DFT results

| Formula | System | Theory | Remark | Result |
|---|---|---|---|---|
| amorphous Si3N4 terminated with 4.3 F and 4.3 NH per nm² | C atom (bonded to 3 H and O) of intact adsorbed MeOH, surface concentration Γ = 0.86 nm⁻² | PBEsol ΔSCF on r²SCAN+rVV10 geometries | not checked against measurements; one small patch, and a learned potential made the glass; the surface is metastable, as it has a lower form | C 1s BE shift referenced to C with 3 H and one O as bonded neighbours in methanol vapour -0.41 eV |
| hydroxylated α-Al2O3(0001), with 15.3 bridging OH per nm² | C atom (in a molecule with no bond to the surface; bonded to 3 C and Ru; one of 2 alike) of intact adsorbed tricarbonyl(2,3-dimethylbutadiene)ruthenium, coverage 0.73 per nm² | HSE06 ΔSCF on r²SCAN+rVV10 geometries | not checked against measurements | core-level C 1s binding-energy shift (relative to C bonded to 3 C and Ru in gaseous Ru(dmbd)(CO)3) -1.31 eV |
| low-cristobalite SiO2 (101) facet terminated by single silanols at 4.9/nm² | C atom (in C4H11NSi; bonded to 3 H and N; one of 2 alike) of the adsorbed product of the step O-SiMe2(NMe2)* + H → O-SiMe(NMe2)(CH2)* + H2 (earlier: SiMe2(NMe2)2 binds at O-H and loses NMe2 as HNMe2), surface concentration Γ = 0.61 nm⁻² | r²SCAN ΔSCF on r²SCAN+rVV10 geometries | not checked against measurements; the product may have lower forms | change in C 1s binding energy from that of C bonded to one N and 3 H in bis(dimethylamino)dimethylsilane vapour 0.17 eV |
| uncovered (110) face of tungsten | C atom (bonded to H and 2 C, and to 2 W of the surface) of intact adsorbed benzaldehyde, surface concentration Γ = 0.88 nm⁻² | RPBE ΔSCF on r²SCAN+rVV10 geometries | not checked against measurements | core-level C 1s binding-energy shift (relative to C bonded to H and 2 C in gaseous benzaldehyde, 1.39 and 1.39 Å from its heavy neighbours, after adding the adsorbate-free surface's work function) -1.32 eV |
| bare Rh(111) | C atom (in C3H9Si; bonded to 3 H and Si; one of 3 alike) of the adsorbed product of the step SiMe3(NMe2) → SiMe3* + NMe2*, coverage 1.01 per nm² | RPBE ΔSCF on r²SCAN+rVV10 geometries | not checked against measurements; the product may have lower forms | core-level C 1s binding-energy shift (relative to C bonded to 3 H and Si in gaseous SiMe3(NMe2), after adding the adsorbate-free surface's work function) -1.36 eV |
| cubic diamond (C) | point defect Mo_C, charge +2, atom: C with 3 C at 1.47 to 1.62 Å and 1 Mo at 1.81 Å, 1.8 Å from the defect | HSE06 ΔSCF on r²SCAN geometries | such values missed their lab check; one k-point can split like atoms by about 0.3 eV | ΔE_B(C 1s) relative to the perfect crystal 1.25 eV |
| bare RuAl(110) | C atom (bonded to H and 2 C, and to Ru of the surface; one of 4 alike) of intact adsorbed phenol, coverage 1.00 per nm² | r²SCAN ΔSCF on r²SCAN+rVV10 geometries | not checked against measurements | core-level C 1s binding-energy shift (relative to C bonded to H and 2 C in gaseous phenol, a weighted mean over 5 such atoms, after adding the adsorbate-free surface's work function) -1.26 eV; initial-state part of the C 1s shift (relative to C bonded to H and 2 C in gaseous phenol, a weighted mean over 5 such atoms, after adding the adsorbate-free surface's work function) 1.55 eV; final-state (screening) part of the C 1s shift (relative to C bonded to H and 2 C in gaseous phenol, a weighted mean over 5 such atoms, after adding the adsorbate-free surface's work function) -2.81 eV |
| uncovered (110) face of tantalum | C atom (in C5H5; bonded to H and 2 C, and to 2 Ta of the surface; one of 4 alike) of the adsorbed product of the step RuCp2 → Ru(C5H5)* + C5H5*, surface concentration Γ = 0.81 nm⁻² | RPBE ΔSCF on r²SCAN+rVV10 geometries | not checked against measurements; the product may have lower forms | vacuum-referenced C 1s binding-energy shift (work function of the adsorbate-free surface added) vs. C bonded to H, 2 C and Ru in gas-phase bis(cyclopentadienyl)ruthenium -1.23 eV |
| bare Ru(0001) | C atom (bonded to N and 3 C; C-N 1.50 Å, C-C 1.52 to 1.53 Å) of intact adsorbed Mo(NtBu)2(NMe2)2, coverage 0.63 per nm² | RPBE ΔSCF on r²SCAN+rVV10 geometries | not checked against measurements; partly dissociated, with a bond stretched by over 18% | core-level C 1s binding-energy shift (relative to C bonded to N and 3 C in gaseous Mo(NtBu)2(NMe2)2, after adding the adsorbate-free surface's work function) -0.44 eV |
| bare Si(111), with adatoms and rest atoms (2×2) | C atom (in C2H5S; bonded to 2 H, C and S) of reacted EtSH (split into C2H5S (on Si) and H (on Si)), coverage 0.65 per nm² | r²SCAN ΔSCF on r²SCAN+rVV10 geometries | not checked against measurements; the real surface's full reconstruction is left out; other products may be lower | core-level C 1s binding-energy shift relative to C bonded to 2 H, C and S in gaseous EtSH -1.64 eV; initial-state part of the C 1s shift (relative to C bonded to 2 H, C and S in gaseous EtSH) 0.31 eV; final-state (screening) part of the C 1s shift (relative to C bonded to 2 H, C and S in gaseous EtSH) -1.95 eV |
| pristine (-111) facet of m-HfO2 | C atom (in C3H7O; bonded to H, O and 2 C) of the adsorbed product of the step Ti(OiPr)4 → Ti(OiPr)3* + OiPr*, surface concentration Γ = 0.76 nm⁻² | PBEsol ΔSCF on r²SCAN+rVV10 geometries | not checked against measurements; the product may have lower forms | core-level C 1s binding-energy shift (relative to C bonded to H, O and 2 C in gaseous Ti(OiPr)4) -0.53 eV |
| Si0.5Ge0.5(100)-(2×1):Cl with one Cl per dimer atom | C atom (in C2H4; bonded to 2 H and C, and to Ge of the surface) of reacted C2H4 (inserted into a surface Ge-Si bond), surface concentration Γ = 0.82 nm⁻² | r²SCAN ΔSCF on r²SCAN+rVV10 geometries | not checked against measurements; one random arrangement of the alloy; other products may be lower | C 1s core-level shift with respect to C bound to 2 H and another C in gaseous C2H4 -1.12 eV; initial-state C 1s binding energy shift with respect to C bound to 2 H and another C in gaseous C2H4 1.60 eV; final-state contribution to the C 1s core-level shift relative to C bonded to 2 H and C in gas-phase C2H4 -2.72 eV |
| SiO2 on the {0001} faces of 4H-SiC | C atom (bonded to 1 N at 1.58 Å and 3 Si at 1.90 to 2.04 Å; bonded to the added N; 1.3 Å into the 4H-SiC from the interface at the Si face (0001) of 4H-SiC) at a Si dangling bond (backed by three C) with N in place of the Si (charge 0; 1.1 Å into the 4H-SiC from the interface at the Si face (0001) of 4H-SiC) in a stack | HSE06 ΔSCF | atoms' shifts narrowly missed their lab check; one small model of the interface | ΔE_B(C 1s) relative to the same atom in the defect-free system 1.42 eV |
| hydroxylated monoclinic ZrO2(-111), with 4.5 bridging OH per nm² | C atom (bonded to H, N and 2 C; C-N 1.47 Å, C-C 1.54 Å) of intact adsorbed SiH3(NiPr2), coverage 0.75 per nm² | PBEsol ΔSCF on r²SCAN+rVV10 geometries | not checked against measurements; a bond of the surface opens | core-level C 1s binding-energy shift (relative to C bonded to H, N and 2 C in gaseous SiH3(NiPr2), 1.47, 1.53 and 1.53 Å from its heavy neighbours) -1.39 eV |
| uncovered (111) face of copper | C atom (in C11H10Co2O5; bonded to H, C and 2 Co) of the adsorbed product of the step CCTBA → CO* + C11H10Co2O5* (CCTBA dissociates at its Co-C bond), surface concentration Γ = 1.14 nm⁻² | RPBE ΔSCF on r²SCAN+rVV10 geometries | not checked against measurements; the product may have lower forms | core-level C 1s binding-energy shift (relative to C bonded to H, C and 2 Co in gaseous CCTBA, after adding the adsorbate-free surface's work function) -1.67 eV |
| AlN(0001) surface with three F atoms per four surface Al atoms | C atom (bonded to H and 2 C; C-C 1.41 Å; one of 4 alike) of intact adsorbed aniline, surface concentration Γ = 1.00 nm⁻² | r²SCAN ΔSCF on r²SCAN+rVV10 geometries | not checked against measurements; the slab has an unscreened polarization field; a bond of the surface opens | C 1s binding energy shift referenced to the C bonded to H and 2 C in gas-phase C6H5NH2, average of 4 such atoms 1.23 eV; initial-state part of the C 1s shift (relative to C bonded to H and 2 C in gaseous aniline, a mean over 4 such atoms) 2.45 eV; final-state (screening) part of the C 1s shift (relative to C bonded to H and 2 C in gaseous aniline, a mean over 4 such atoms) -1.22 eV |
| bare β-Ga2O3 (010) surface | C atom (in CHO2; bonded to H and 2 O) of reacted HCOOH (split into CHO2 (on Ga) and H (on O)), surface concentration Γ = 0.73 nm⁻² | HSE06 ΔSCF on r²SCAN+rVV10 geometries | not checked against measurements; the surface is metastable, as it has a lower form; other products may be lower; less sure, as electrons probably drifted into a level that the hole pulls down | C 1s XPS peak shift on the binding-energy scale (zero at C bonded to H and 2 O in gas-phase HCOOH) -0.42 eV |
| gaseous dimethyl disulfide (Me2S2) | C atom (bonded to 3 H and S; one of 2 alike), isolated, in vacuum | all-electron r²SCAN ΔSCF on r²SCAN+rVV10 geometries | - | shift in C 1s core ionisation energy relative to carbon attached to 4 H in CH4 gas 0.25 eV |
| hydroxylated hexagonal La2O3(0001) with a surface OH concentration of 10.0 × 10¹⁴ cm⁻² | C atom (in C6H17HfN2O; bonded to 2 H, N and C; one of 2 alike) of the adsorbed product of the step O-Hf(NEtMe)3* + H2O → O-Hf(NEtMe)2(OH)* + HNEtMe (earlier: Hf(NEtMe)4 binds at O-H and loses NEtMe as HNEtMe), surface concentration Γ = 0.83 nm⁻² | HSE06 ΔSCF on r²SCAN+rVV10 geometries | not checked against measurements; one of several forms of this termination; the surface is metastable, as it has a lower form; the product may have lower forms; a little less sure, as it converged slowly | XPS chemical shift of C 1s vs. C bonded to 2 H, N and C in Hf(NEtMe)4(g) -1.46 eV |
| Mo(110), with half a layer of O in threefold hollows (2×1) | C atom (in C4H10O3P; bonded to 2 H and 2 C; one of 2 alike) of reacted BuPO3H2 (split into C4H10O3P (on Mo) and H (on O)), coverage 0.55 per nm² | PBEsol ΔSCF on r²SCAN+rVV10 geometries | not checked against measurements; other products may be lower | core-level C 1s binding-energy shift (relative to C bonded to 2 H and 2 C in gaseous BuPO3H2, a mean over 2 such atoms, after adding the adsorbate-free surface's work function) -0.54 eV |
| uncovered (111) face of aluminum | C atom (bonded to H and 2 C; one of 3 alike) of intact adsorbed pyridine, surface concentration Γ = 0.91 nm⁻² | PBEsol ΔSCF on r²SCAN+rVV10 geometries | not checked against measurements; a charge-transfer final state, so the main line may lie higher | core-level C 1s binding-energy shift (relative to C bonded to H and 2 C in gaseous pyridine, a mean over 3 such atoms, after adding the adsorbate-free surface's work function) -1.72 eV |
| Ge(100)-(2×1), with one OH and one H on each dimer, and every OH on the same side of the row | C atom (in C5H2F6O2; bonded to 2 C and O) of reacted hexafluoroacetylacetone (enol) (turned into C5H3F6O3 (with OH from the slab, on Ge)), coverage 0.78 per nm² | r²SCAN ΔSCF on r²SCAN+rVV10 geometries | not checked against measurements; other products may be lower; less sure, as electrons probably drifted into a level that the hole pulls down | C 1s core-electron binding energy (CEBE) shift relative to C attached to O and 2 C in hexafluoroacetylacetone vapor, with heavy neighbors 1.31, 1.36 and 1.52 Å away -2.57 eV; final-state (screening) part of the C 1s shift (relative to C bonded to O and 2 C in gaseous Hhfac, 1.31, 1.36 and 1.52 Å from its heavy neighbours) -1.27 eV |
| GaN(10-10) with 1 ML of NH2 on Ga and 1 ML of H on N (1 ML = one per top-layer atom of that element) | C atom (in C5H7O2, which has no bond to the surface; bonded to H and 2 C) of reacted acetylacetone (enol) (split into C5H7O2 (with no bond to the surface) and H (on N)), surface concentration Γ = 1.01 nm⁻² | PBEsol ΔSCF on r²SCAN+rVV10 geometries | not checked against measurements; other products may be lower | C 1s binding energy shift relative to C bonded to H and 2 C in gas-phase acetylacetone -2.11 eV |
| uncovered (111) face of iridium | C atom (bonded to H, 2 C and Co; C-C 1.50 to 1.51 Å, C-Co 2.02 Å) of intact adsorbed CoCp2, surface concentration Γ = 0.98 nm⁻² | PBEsol ΔSCF on r²SCAN+rVV10 geometries | not checked against measurements; partly dissociated, with a bond stretched by over 18%; may be in another magnetic state | work-function-corrected C 1s binding energy shift vs. C with 4 bonded H neighbours in CH4 vapour (Φ of the adsorbate-free surface added) -1.63 eV |
| hydroxylated bixbyite In2O3(111) surface with 3.4 bridging OH groups per nm² | C atom (in C9H17N2Zr; bonded to H, 2 C and Zr; one of 5 alike) of the adsorbed product of the step O-H* + ZrCp(NMe2)3 → O-Zr(C5H5)(NMe2)2* + HNMe2, surface concentration Γ = 0.56 nm⁻² | PBEsol ΔSCF on r²SCAN+rVV10 geometries | not checked against measurements; the product may have lower forms | core-level shift of C 1s relative to C bonded to H, 2 C and Zr in gaseous ZrCp(NMe2)3 -0.36 eV |
| bare Pd(111) | C atom (bonded to 3 H and C; one of 2 alike) of intact adsorbed iPrOH, coverage 0.95 per nm² | PBEsol ΔSCF on r²SCAN+rVV10 geometries | not checked against measurements | core-level C 1s binding-energy shift (relative to C bonded to 3 H and C in gaseous iPrOH, a mean over 2 such atoms, after adding the adsorbate-free surface's work function) -1.11 eV |
| hydroxylated anatase TiO2(001), with 4.7 terminal OH per nm² | C atom (bonded to 3 H and C) of intact adsorbed EtCOOH, coverage 0.78 per nm² | PBEsol ΔSCF on r²SCAN+rVV10 geometries | not checked against measurements; the real surface's full reconstruction is left out | carbon 1s core-level binding-energy shift relative to C bonded to 3 H and C in propanoic acid vapour -0.67 eV |
| hydroxylated w-ZnO(0001) with a bridging OH coverage of 5.6 nm⁻² | C atom (bonded to 3 H and Si; one of 3 alike) of intact adsorbed SiMe3(NMe2), surface concentration Γ = 0.92 nm⁻² | r²SCAN ΔSCF on r²SCAN+rVV10 geometries | not checked against measurements; the slab has an unscreened polarization field; a bond of the surface opens | C 1s CLS (reference: C bonded to 3 H and 1 Si in gaseous TMSDMA) -1.27 eV; ΔBE_initial(C 1s) vs. C bonded to 3 H and Si in SiMe3(NMe2)(g) -0.09 eV; final-state (relaxation) part of the C 1s binding-energy shift vs C bound to 3 H and one Si in gaseous (dimethylamino)trimethylsilane -1.18 eV |
| amorphous InGaZnO4 with 6.9 OH groups/nm² | C atom (bonded to H and 2 C; C-C 1.38 to 1.45 Å) of intact adsorbed Pt(MeCp)Me3, surface concentration Γ = 0.86 nm⁻² | HSE06 ΔSCF on r²SCAN+rVV10 geometries | not checked against measurements; one small patch, and a learned potential made the glass; the surface is metastable, as it has a lower form; partly dissociated, with a bond stretched by over 18%; a bond of the surface opens | core-level C 1s binding-energy shift (relative to C bonded to H, 2 C and Pt in gaseous Pt(MeCp)Me3, 1.43, 1.43 and 2.33 Å from its heavy neighbours) -1.35 eV |
| clean TiN(100) slab | C atom (bonded to 2 H, and to N and Ti of the surface) of intact adsorbed CH2, surface concentration Γ = 0.86 nm⁻² | PBEsol ΔSCF on r²SCAN+rVV10 geometries | not checked against measurements | work-function-corrected C 1s binding energy shift vs. C with 4 bonded H neighbours in CH4 vapour (Φ of the adsorbate-free surface added) -3.12 eV |
| hydroxylated MgO(111) (13.1 bridging OH/nm²) | C atom (in C6H6N; bonded to H and 2 C; one of 5 alike) of the adsorbed product of the step OH* + aniline → NHPh* + H2O, surface concentration Γ = 1.09 nm⁻² | PBEsol ΔSCF on r²SCAN+rVV10 geometries | not checked against measurements; the product may have lower forms | core-level C 1s binding-energy shift (relative to C bonded to H and 2 C in gaseous aniline, C-C 1.39 to 1.40 Å) -2.84 eV |